Computed values

crystal	symmetry	system	functional	remark	result
Ti3Fe2Ga	P4/mmm, no. 123	(101) surface, 8.3 Å thick layer	DFT-r2SCAN	-	calculated E_g 0.00 eV
NaLiZnO2	C2/m	-	DFT-PBEsol	-	G_Hill 28.73 GPa; E_VRH 75.96 GPa; ν_H 0.322; isotropic aggregate V_P 5.466 km/s; transverse wave speed c_T in a polycrystalline solid 2.800 km/s
BeZnTe2	P3m1	(11-20) surface, 10.3 Å film	DFT-PBEsol	-	ionization energy 5.25 eV
Sr5InAl8	R-3m, no. 166	substitutional Ca impurity at the Sr site (18-fold site), 1 of 20 replaced	mTASK	-	D(E) averaged from about 0.4 eV below to about 0.4 eV above E_F 0.342 states/eV per atom
VMnRuCo	F-43m	(110) surface, 6.2 Å film	DFT-r2SCAN	doubtful	surface energy per unit area 2.50 J/m2
AgCu2Al4	Fmm2, no. 42	-	DFT-HSE06	-	calculated E_g 0.00 eV
YPd2Si2	I4/mmm, no. 139	-	SevenNet-0 (machine-learned potential)	-	E_form -0.96 eV atom⁻¹
ScV2	I4/mmm, no. 139	-	SevenNet-l3i5 (machine-learned potential)	-	wavenumber of the lowest-lying optical phonon at the Brillouin zone centre (negative if imaginary) 138.0 cm⁻¹
Rb2NiBr5	I4mm, no. 107	-	r2SCAN+rVV10	doubtful: it includes the strain energy of another functional's geometry	E_form -1.42 eV atom⁻¹
Bi12SnO20	I23, no. 197	substitutional P impurity at the O site (3-fold site), 1 of 20 replaced	TASK	-	total spin moment m_s of the cell 0.996 μ_B; largest atomic spin magnetic moment 0.391 μ_B
Ni3Au2CuSn6	P-3m1	neutral Au vacancy, 36-atom cell, from the pure elements	PET-OMat-S (machine-learned potential)	-	ΔE_f 1.09 eV
Pd3Zn2O8	C2/m, no. 12	(110) surface, 10.0 Å thick layer	HISS	-	ionization energy 8.20 eV
Ga8P3As3Sb2	Amm2, no. 38	neutral missing Ga atom (next to 4 P), 32-atom supercell	DFT-r2SCAN	-	average outward breathing displacement of the defect's nearest neighbours -0.050 Å; greatest distance moved by any host atom 0.158 Å
La6IrP2Se3	P-1, no. 2	substitutional Te impurity at the Se site (site 2 of 2), 1 of 9 replaced	DFT-PBEsol	-	ΔE_sub 0.98 eV
Mg2TiPd9	P4/mmm	-	DFT-r2SCAN	-	D(E) averaged from about 0.4 eV below to about 0.4 eV above E_F 0.798 states/eV per atom
SnGe3Si2N8	R-3m, no. 166	-	mBJ	-	calculated maximum bandgap in the neighbourhood of the Fermi energy 2.763 eV; calculated E_gap (HOMO-LUMO) 2.763 eV